tetragonal rutile O2Sn, (001) plane strained biaxially by -0.8% by PBEsol → strain normal to the (001) plane 0.590 %
chalcopyrite CuInS2, (001) plane strained biaxially by -2% by PBE → strain normal to the (001) plane 2.561 %
strontium hafnium tin oxide Sr2HfSnO6 (I4/m, tetragonal), (001) plane strained biaxially by +1.5% by PBEsol → strain normal to the (001) plane -0.851 %
Ta-Nb-W-Co compound Ta2NbWCo12 (I4/mmm, tetragonal), (001) plane strained biaxially by +0.8% by PBEsol → strain normal to the (001) plane -0.737 %
Zn-Cu compound ZnCu2 (I4/mmm, tetragonal), (001) plane strained biaxially by +1% by PBE → strain normal to the (001) plane -1.919 %
Ti-Co-Pt compound Ti4Co5Pt (P4/mmm, tetragonal), (001) plane strained biaxially by +1% by PBE → strain normal to the (001) plane -0.837 %
α-OSn (P4/nmm, tetragonal), (001) plane strained biaxially by +1.2% by r2SCAN+D3(BJ) → strain normal to the (001) plane -0.793 %
BiSb3Se3Te3 (R3m, rhombohedral), (001) plane strained biaxially by +1.6% by PBE+D3(BJ) → strain normal to the (001) plane -1.781 %